- C18H15BrO3 (space group P2_1): r²SCAN+rVV10 nearest neighbours (C–H) 1.08 Å, nearest neighbours (C–O) 1.20 Å, nearest neighbours (C–C) 1.34 Å, nearest neighbours (C–Br) 1.90 Å
- Sr-Ag-Au-Bi compound Sr2AgAuBi2 (space group P-6m2): r²SCAN+rVV10 nearest neighbours (Ag–Bi) 2.80 Å, nearest neighbours (Au–Bi) 2.80 Å, nearest neighbours (Sr–Bi) 3.53 Å
- Rb3USb3Se8 (space group R-3m): r²SCAN+rVV10 nearest neighbours (U–Se) 2.85 Å, nearest neighbours (Sb–Se) 2.88 Å, nearest neighbours (Rb–Se) 3.41 Å
- CsRb3Te2 (space group P-4m2): r²SCAN+rVV10 nearest neighbours (Rb–Te) 3.68 Å, nearest neighbours (Cs–Te) 3.75 Å
- Hf2TcIr (space group Fm-3m): r²SCAN nearest neighbours (Hf–Ir) 2.81 Å, nearest neighbours (Hf–Tc) 2.81 Å
- Dion–Jacobson RbBiNb2O7: r²SCAN nearest neighbours (Nb–O) 1.76 Å, nearest neighbours (Bi–O) 2.19 Å, nearest neighbours (Rb–O) 2.97 Å
- sodium indium neptunium chloride Na2InNpCl6 (space group R3): r²SCAN+rVV10 nearest neighbours (Na–Cl) 2.72 Å, nearest neighbours (Np–Cl) 2.75 Å, nearest neighbours (In–Cl) 3.07 Å
- lithium uranium oxide Li5UO6 (space group C2/m): r²SCAN nearest neighbours (U–O) 2.01 Å, nearest neighbours (Li–O) 2.07 Å
- Na4OAt2 (space group I4/mmm): r²SCAN+rVV10 nearest neighbours (Na–O) 2.25 Å, nearest neighbours (Na–At) 3.32 Å
- La-Mg-Pd-In compound La3Mg2Pd3In (space group Amm2): r²SCAN nearest neighbours (Mg–Pd) 2.74 Å, nearest neighbours (Pd–In) 2.82 Å, nearest neighbours (La–Pd) 3.11 Å
- Tl2TcCl4F2 (space group C2/m): r²SCAN+rVV10 nearest neighbours (Tc–F) 1.94 Å, nearest neighbours (Tc–Cl) 2.36 Å, nearest neighbours (Tl–F) 2.78 Å
- thallium manganese hafnium telluride Tl3Mn2HfTe6 (space group C2/m): r²SCAN+rVV10 nearest neighbours (Mn–Te) 2.88 Å, nearest neighbours (Hf–Te) 2.89 Å, nearest neighbours (Tl–Te) 3.33 Å
- rubidium lithium rhodium fluoride Rb2LiRhF6 (space group Fm-3m): r²SCAN nearest neighbours (Rh–F) 2.00 Å, nearest neighbours (Li–F) 2.11 Å, nearest neighbours (Rb–F) 2.91 Å
- V-Mn-Co compound VMnCo2 (space group Fm-3m): r²SCAN nearest neighbours (Mn–Co) 2.49 Å, nearest neighbours (V–Co) 2.49 Å
- scandium gallium silicide Sc4Ga3Si (space group Pmm2): r²SCAN nearest neighbours (Ga–Si) 2.49 Å, nearest neighbours (Ga–Ga) 2.52 Å, nearest neighbours (Sc–Si) 2.82 Å, nearest neighbours (Sc–Ga) 2.83 Å
- SrPtZn2Ge (space group Imm2): r²SCAN nearest neighbours (Pt–Ge) 2.51 Å, nearest neighbours (Zn–Ge) 2.53 Å, nearest neighbours (Zn–Zn) 2.54 Å, nearest neighbours (Sr–Zn) 3.33 Å
- Be3Mn4Si3O12Se (space group P-43n): r²SCAN+U nearest neighbours (Be–O) 1.63 Å, nearest neighbours (Si–O) 1.63 Å, nearest neighbours (Mn–O) 2.07 Å, nearest neighbours (Mn–Se) 2.57 Å
- Zr2Fe3Al (space group P63/mmc): r²SCAN nearest neighbours (Fe–Fe) 2.46 Å, nearest neighbours (Fe–Al) 2.56 Å, nearest neighbours (Zr–Fe) 2.96 Å
- La-Ag-Ga compound LaAgGa (space group Pmma): r²SCAN nearest neighbours (Ga–Ga) 2.52 Å, nearest neighbours (Ag–Ga) 2.65 Å, nearest neighbours (La–Ga) 3.27 Å
- UGeO4 (space group I41/amd): r²SCAN+U nearest neighbours (Ge–O) 1.76 Å, nearest neighbours (U–O) 2.28 Å
- InVMo2O8 (space group P-3m1): r²SCAN+U nearest neighbours (Mo–O) 1.72 Å, nearest neighbours (V–O) 1.99 Å, nearest neighbours (In–O) 2.92 Å
- sodium yttrium platinum oxide Na3Y3PtO8 (space group R-3m): r²SCAN nearest neighbours (Pt–O) 2.08 Å, nearest neighbours (Y–O) 2.24 Å, nearest neighbours (Na–O) 2.46 Å
- Y4BiSb2Se (space group P2/m): r²SCAN+rVV10 nearest neighbours (Y–Sb) 3.03 Å, nearest neighbours (Y–Se) 3.03 Å, nearest neighbours (Y–Bi) 3.08 Å
- Ca-Pd-Cu compound Ca4PdCu (space group C2/c): r²SCAN nearest neighbours (Ca–Pd) 2.93 Å, nearest neighbours (Ca–Cu) 2.97 Å